Simulation summary

At the r2SCAN on PBEsol geometries level, interstitial C at the 1/2⟨110⟩ edge dislocation in Ag in Fm-3m (Burgers vector 1/2⟨110⟩, line along ⟨112⟩, glide plane (111), one defect per 9.9 Å of line) (remark: this method missed its lab check) shows a defect–dislocation binding energy, positive for attraction of 0.29 eV.
According to harmonic transition-state theory on rev-vdW-DF2, the reaction Rh(C2H4)2(Cp)* → Rh(cyclo[CCHCHCHCH])(C2H4)2* + H* on Rh(211) precovered with 7.9 NH per nm² (lateral cell area: 1.78 nm²) (remark: this method missed its lab check on clean surfaces' barriers; may be too fast, as any rise to the separated fragments isn't counted) has a log10(k<sub>1</sub>/s⁻¹), forward step, T = 200 °C of 3.7, a log10(k<sub>1</sub>/s⁻¹), forward step, T = 300 °C of 5.1, a log10(k<sub>1</sub>/s⁻¹), forward step, T = 400 °C of 6.2 and a log10 γ (reaction probability per gas-phase collision with the surface, no blocking by the layer, 300 °C) of -5.6.
At the HSE06 level, the (Ti<sub>Si</sub>–S<sub>C</sub>) defect complex in 4H-SiC in P6<sub>3</sub>mc (4H polytype, charge 0, spin 1, on the quasi-cubic site of C and the quasi-cubic site of Si, about C3v symmetry, nucleus: Ti with 4 C at 2.05 to 2.50 Å and 1 S at 2.31 Å, part of the defect and with the most spin) (remark: not checked against measurements) shows a nuclear quadrupole coupling constant C<sub>Q</sub> of ⁴⁷Ti of 19.8 MHz and a η<sub>Q</sub> of 0.00.
According to PBEsol on r2SCAN geometries, vacancy-mediated rhodium diffusion in Ti<sub>2</sub>N in P4<sub>2</sub>/mnm (replacing titanium, with a titanium-site vacancy as its partner) (remark: not checked against measurements; activation energies built on it missed their lab check) has an E<sub>m</sub> (3D) of 2.30 eV and a maximum saddle-point energy of the dopant-moving jumps, with the lowest dopant–vacancy pair as zero of 2.21 eV.
According to r2SCAN, F diffusion along the Σ17 (530)[001] symmetric tilt grain boundary in bcc Mo (remark: this method missed its lab check) has an energy of substitutional F relative to the lowest-energy F configuration there of 0.03 eV and an energy of the F interstitial relative to the lowest-energy F configuration there of 0.00 eV.
At the r2SCAN level, the (H<sub>i</sub>–Ga<sub>Ti</sub>) defect complex in rutile (TiO<sub>2</sub>) (in the q = 0 charge state) shows a net atomic charge from Bader analysis for one O atom 4.3 Å from the center of the defect of -1.16 e and a net atomic charge from Bader analysis for one O atom 4.7 Å from the center of the defect of -1.17 e.
At the HSE06 level, O<sub>i</sub> in ordered In<sub>0.25</sub>Al<sub>0.75</sub>As in P-43m (chemically ordered alloy) (remark: a lower state may be missing; this method missed its lab check) shows a transition level ε(−2/0) measured from the VBM of 0.98 eV and a transition level ε(−2/0) measured down from the CBM of 1.17 eV.
According to HSE06, an O atom (bonded to 3 Hf at 2.06 to 2.26 Å; 4.0 Å from the defect's centre; 3.0 Å into the amorphous HfO2 from the interface) at a Ge dangling bond (backed by three Ge) with added Cl (charge 0; 0.2 Å into the amorphous HfO2 from the interface) in a stack of HfO<sub>2</sub>/Ge(001) (remark: one small model of the interface; includes a wider rearrangement of the stack) has an IAO partial charge on O in the ground state of -0.82 e.
According to RPBE//rev-vdW-DF2, the reaction Zr(CH3)Br3* + H* → ZrBr3* + CH4* on Al-terminated D023-ZrAl3(110) (remark: this method puts whole depositions too far uphill) has a reaction energy E<sub>rxn</sub>, non-interacting separate adsorbates of -0.09 eV.
According to optB88-vdW//rev-vdW-DF2, the reaction SiH2I2* → SiHI2* + H* on Si-terminated PtSi(011) (axes b < a < c) precovered with 5.1 F per nm² (1.58 nm² cell) (remark: the same calculation in rev-vdW-DF2 missed its lab check on clean surfaces' barriers) has an E<sub>a</sub>,rev (from separately adsorbed products) of 0.50 eV.
At the harmonic transition-state theory on optB88-vdW//rev-vdW-DF2 level, the reaction IrH(PF3)4* → Ir(PF3)4* + H* on Ir(111) precovered with 1.9 PF3 per nm² (1.61 nm² cell) (remark: the same calculation in rev-vdW-DF2 missed its lab check on clean surfaces' barriers; any barrier to entering the layer is left out; no saddle, as the path falls straight to the products; may be too fast, as any rise to the separated fragments isn't counted; further bonds break past the saddle) shows a log10 γ (reaction probability per gas-phase collision with the surface, no blocking by the layer, 300 °C) of -0.1.
At the PBEsol level, rock-salt MgO with 2 Ti for Mg and 2 Mg vacancies per 16 formula units (lowest-energy configuration found, zero stress, space group C2/m, pseudocubic axes with a ≤ b ≤ c) (remark: the same calculation in PBEsol on the r2SCAN+rVV10 structure missed its lab check) shows an optical dielectric constant along the a axis of 3.71, an ε<sub>∞</sub> along b of 3.77 and an optical dielectric constant along the c axis of 3.62.
According to PBEsol, the band of the Si-O stretch of OH bonded to Si (mixed with the motion of the slab's own bonds; 4 modes per cell) at the reacting site after the step O-HfCl3* + glycol → O-HfCl2(OCH2CH2OH)* + HCl (earlier: HfCl4 binds at O-H and loses Cl as HCl) on (101) surface of α-cristobalite SiO<sub>2</sub> with 4.9 Q³ silanols/nm² (A<sub>cell</sub> = 1.6 nm²) (remark: such values missed their lab check in r2SCAN+rVV10; another conformer than in r2SCAN+rVV10; the product may have lower forms) has a mean harmonic wavenumber weighted by IR intensity of 954 cm-1.
According to rev-vdW-DF2, an adsorbed I atom on the Si-terminated Mo<sub>3</sub>Si(110) surface precovered with 17.0 O atoms/nm² (lateral cell area: 1.35 nm²) (remark: the surface itself rearranges; the layer rearranges into a lower form than its reference; an adsorbed state may be short-lived; the layer has a lower arrangement that the search missed; the search may have missed a lower arrangement of the layer; may include a further rebuilding of the surface) has a net Bader charge of the adsorbate of -0.47 e, a work-function difference between the surface with and without the adsorbate of -0.38 eV and a highest harmonic wavenumber of the adsorbate of 168 cm-1.
According to HSE06 on r2SCAN geometries, an O atom (bonded to 4 In; to 3 In and 1 Ga without the defect; 2.18 Å from the defect) at an O vacancy with one H 2.8 Å away (charge -1; as H on metal; the missing O was bonded to 3 In and 1 Ga; the metals nearest to the vacant site are Ga at 1.4 Å, In at 2.0 Å, In at 2.5 Å, In at 3.6 Å and Ga at 3.9 Å) in non-crystalline In–Ga–Zn oxide with [In]:[Ga]:[Zn] = 3:1:1 (remark: such values missed their lab check; a learned potential made the glass; metals trap two of the electrons, and in HSE06 such forms are almost never as stable as charge +1) has an oxygen-17 quadrupolar coupling C_Q of 3.64 MHz.
According to harmonic transition-state theory on optB88-vdW//rev-vdW-DF2, the dissociation of adsorbed RhCl(CO)<sub>2</sub> into adsorbed Rh(CO)<sub>2</sub> and Cl on Al/Rh-terminated RhAl(110) at a preadsorbed Rh coverage of 15.8 nm⁻² (lateral cell area: 1.01 nm²) (remark: the same calculation in rev-vdW-DF2 missed its lab check on clean surfaces' barriers; the surface itself rearranges; may be too fast, as any rise to the separated fragments isn't counted) has a log10(k<sub>1</sub>/s⁻¹), forward step, T = 200 °C of 11.3, a log10(k<sub>1</sub>/s⁻¹), forward step, T = 300 °C of 11.5 and a log10(k<sub>1</sub>/s⁻¹), forward step, T = 400 °C of 11.6.
At the r2SCAN ΔSCF on r2SCAN+rVV10 geometries level, a C atom (in C6H7; bonded to 3 C, and to Al of the surface) of reacted Pt(MeCp)Me3 (split into C3H9Pt (on Al) and C6H7 (on Al)) on pristine aluminum (111) substrate (coverage 0.91 × 10¹⁴ cm⁻²) (remark: not checked against measurements; other products may be lower; a charge-transfer final state, so the main line may lie higher) shows a core-level C 1s binding-energy shift (relative to C bonded to 3 C and Pt in gaseous Pt(MeCp)Me3, after adding the adsorbate-free surface's work function) of -1.32 eV and a final-state (screening) part of the C 1s shift (relative to C bonded to 3 C and Pt in gaseous Pt(MeCp)Me3, after adding the adsorbate-free surface's work function) of -1.73 eV.
According to r2SCAN, Sb_Zn-doped MgZnO<sub>2</sub> (Pmc21) at 6.25% site fraction, 1.3×10²¹ Sb/cm³ (ordered alloy, periodic array of neutral dopants, at the undoped r2SCAN lattice, lowest competing form, site symmetry m) (remark: not checked against measurements) has an energy relative to the preferred form with site symmetry m of 0.06 eV, a ⟨d<sub>NN</sub>⟩ around Sb of 2.154 angstrom, a shortest bond length around Sb of 2.145 angstrom, a longest first-neighbour distance around the antimony atom of 2.174 angstrom and an off-site displacement of the antimony atom of 0.04 angstrom.
According to HSE06, O vacancy in the vicinity of the a-In<sub>2</sub>O<sub>3</sub>/a-HfO<sub>2</sub> interface (at a depth of 5.4 Å in amorphous HfO<sub>2</sub> from interface 1, 2-fold coordinated by Hf) (remark: one site in one model; this method missed its lab check) has a Fermi-contact term A<sub>iso</sub> for Hf-177, atom of highest spin density, q = +1 of 749.0 MHz.
At the r2SCAN level, a Ga atom (bonded to 4 O at 1.79 to 1.95 Å) in non-crystalline In–Ga–Zn oxide with [In]:[Ga]:[Zn] = 2:3:1 (quenched sample no. 4, free of defects) (remark: such values missed their lab check; a learned potential made the glass) shows a ⁷¹Ga NMR quadrupolar coupling parameter C_Q of -17.8 MHz and an asymmetry parameter η of the electric field gradient tensor of 0.81.
At the LAK on r2SCAN geometries level, an O atom (bonded to 1 In and 2 Ga; 2.47 Å from the defect) at interstitial H (charge -1; as a hydroxyl; nearest metals Ga at 2.4 Å, In at 2.5 Å, In at 2.6 Å, Ga at 3.1 Å and In at 3.2 Å) in amorphous ternary oxide containing indium and gallium in a mole ratio of 1 to 1 (remark: such values missed their lab check; a learned potential made the glass; metals trap two of the electrons, and in HSE06 such forms are almost never as stable as charge +1; includes a lasting rearrangement of the glass) shows an oxygen-17 quadrupolar coupling C_Q of 4.28 MHz.
According to DD-RSH-CAM, Ar<sub>i</sub> in monoclinic As<sub>2</sub>Se<sub>3</sub> in P2<sub>1</sub>/c has a shortest Ar–Se bond length, q = 0 of 3.01 angstrom and a shortest Ar–As bond length, q = -2 of 2.91 angstrom.
At the ωB97M-V/SMD//B3LYP-D4 with 12 explicit outer waters plus a DLPNO-CCSD(T) correction found without them level, the reaction [Ag(C<sub>2</sub>O<sub>4</sub>)(H<sub>2</sub>O)<sub>2</sub>]⁻(aq) ⇌ [Ag(C<sub>2</sub>O<sub>4</sub>)(OH)]²⁻(aq) + H<sub>2</sub>O + H⁺(aq) (ligand, in any protonation state: oxalate) (remark: the same calculation in ωB97M-V/SMD missed its lab check; the method's mean absolute error on like measurements is 1.9 log units) shows an acidity constant pK_a at 25 °C of 9.4.
At the harmonic transition-state theory on RPBE//rev-vdW-DF2 level, the dissociation of adsorbed Ni(CH<sub>2</sub>CHCH<sub>2</sub>)<sub>2</sub> into adsorbed Ni(CH<sub>2</sub>CHCH<sub>2</sub>) and CH<sub>2</sub>CHCH<sub>2</sub> on Si-terminated NiSi<sub>2</sub>(111) with 7.8 preadsorbed Cl atoms per nm² (lateral cell area: 1.15 nm²) (remark: it may split as it lands; the surface itself rearranges; the layer rearranges into a higher form than its reference, and a lower one may exist; may be too fast, as any rise to the separated fragments isn't counted) shows a log10(k<sub>1</sub>/s⁻¹), forward step, T = 200 °C of -11.7, a log10(k<sub>1</sub>/s⁻¹), forward step, T = 300 °C of -7.8 and a log10(k<sub>1</sub>/s⁻¹), forward step, T = 400 °C of -4.9.